Nb4OTe9I4 [C2/c] / r²SCAN+rVV10 / average Nb Bader charge 1.43 e / average O Bader charge -1.31 e / average Te Bader charge -0.27 e / average I Bader charge -0.50 e